formula  system  functional  remark  isotropic ¹³C hyperfine coupling a [MHz]  axial ¹³C hyperfine coupling b (A∥ = a + 2b) [MHz]  net spin on the atom (in its Voronoi cell) [electrons]
4H-SiC  substitutional tantalum on the silicon site, 4H polytype, charge 0, spin 1/2, on the quasi-cubic site of Si, about C1 symmetry, nucleus: C with 3 Si at 1.85 to 1.86 Å and 1 Ta at 2.08 Å, 2.08 Å from the atom with the most spin  PBEsol on HSE06 geometries  not fully relaxed  -3.08  2.20  0.040
diamond (C)  substitutional silver, charge -2, spin 1/2, about Cs symmetry, nucleus: C with 4 C at 1.52 to 1.55 Å, 5.34 Å from the atom with the most spin, mean of 2 alike  DD-PBE0 on HSE06 geometries  -  20.4  1.69  0.014